DFT results

PBE0-D3(BJ)//ωB97X-D3(BJ) run on gas-phase dissociative electron attachment e⁻ + MoCp2Cl2 → MoCpCl2 + Cp⁻ (remark: not checked against measurements) finished: thermochemical threshold at 0 K = 0.72 eV
ωB97M-V//ωB97X-D3(BJ) run on gaseous Ru(C2H4)(CO)3, name: tricarbonyl(ethylene)ruthenium (remark: not checked against measurements) finished: first vertical ionization energy = 7.98 eV, vertical EA = 0.77 eV, adiabatic electron affinity Eea = 1.54 eV, vertical detachment energy (VDE) of the anion = 2.12 eV
PBEsol on r²SCAN+rVV10 geometries run on substitutional Si_Hf defect at the (010) 180° domain wall of Pca2_1 Hf₀.₅Zr₀.₅O₂, with the tetragonal pattern kept and the polar layers in register, cations ordered in planes that alternate along c, at -2% biaxial strain across the polar axis, charge 0, defect at (0, 0, 0) of the non-polar parent's cell, one defect per 53 Å² of wall, wall moving with oxygen staying in its cation tetrahedron (remark: not checked against measurements) finished: activation energy for motion of an equal area of pristine domain wall = 0.130 eV
PBEsol ΔSCF on HSE06 geometries run on amorphous Al₂O₃ layer on beta-Ga₂O₃(2̄01), O atom (bonded to 4 Ga at 1.91 to 2.11 Å; 5.9 Å into the β-Ga2O3 from the interface) in a stack (remark: atoms' shifts narrowly missed their lab check; one small model of the interface; the glass has partly ordered) finished: O 1s core-electron binding energy (CEBE) minus its mean inside the β-Ga₂O₃ = 0.04 eV, initial-state part of the O 1s shift (relative to the mean line inside the β-Ga2O3) = 0.14 eV, final-state (screening) part of the O 1s shift (relative to the mean line inside the β-Ga2O3) = -0.10 eV
ωB97X-D3(BJ) run on gaseous RuOBr3⁺, triplet, cation of: tribromooxoruthenium finished: stockholder (Hirshfeld) charge on Ru = 0.69 e, stockholder (Hirshfeld) charge on O = -0.11 e, q_Hirshfeld per Br atom = 0.14 e, Hirshfeld spin on Ru = 1.00, Hirshfeld spin on O = 0.31, Hirshfeld Nα − Nβ for each Br atom = 0.23
HSE06 run on Hf₀.₅Zr₀.₅O₂ in the tetragonal P42/nmc structure with Er replacing 6.25% of the cations, charge-balanced by vacancies on 1.56% of the O sites, zero pressure, one Hf₁₅Zr₁₅Er₂O₆₃ SQS (remark: not checked against measurements; 4f levels left out) finished: calculated bandgap (counting any defect levels) = 5.83 eV
r²SCAN-D4/SMD//B3LYP-D4 run on aqueous oxidation of the Si-H bond of Si(AsH2)(SiH3)(OH)-H (a cluster model of silicon with arsenic) by peracetic acid, one-step oxidation pathway at c_etchant = 1 M, model with 3 additional explicit H₂O (remark: this method missed its lab check) finished: complexation free energy at 25 °C (reactant complex minus separated reactants) = 14.0 kJ mol⁻¹, Gibbs energy of the transition state relative to the separated reactants (Si-O forms, H-O forms, Si-H breaks, O-O breaks and H transfer, 25 °C) = 61.1 kJ/mol, free energy of the product complex with respect to the isolated reactants at 25 °C = -423.6 kJ mol⁻¹
r²SCAN+rVV10 run on hydroxyl-terminated wurtzite ZnO(0001) with bridging OH at a surface density of 5.6 nm⁻², surface O atom (bonded to H and Zn; accepting an H bond from O; 0.6 Å above the adsorbate-free surface's top heavy atom) beside intact adsorbed acetic acid, surface concentration Γ = 0.92 nm⁻² (remark: the slab has an unscreened polarization field; at best metastable, as a reacted form is lower; a bond of the surface opens) finished: length of the O–H bond = 0.96 Å, length of the O–Zn bond = 1.94 Å, H-to-acceptor distance in the hydrogen bond received from oxygen = 1.47 Å